Calculated properties

* C10H14GeN6O4 (C2/c, no. 15): r2SCAN + SOC valence-band spin-splitting energy 0.00 meV, k-linear spin-splitting coefficient of the valence band 0.00 eV Å, SOC-induced conduction-band spin splitting 0.00 meV, CB spin-splitting coefficient α 0.00 eV Å